First-principles data

compound & system & functional & remark & average electron effective mass [mₑ] \\
\hline
cubic double perovskite Ba₂BiSbO₆ & +1% strain applied along the [111] axis & DFT (PBE) & doubtful & 0.30 \\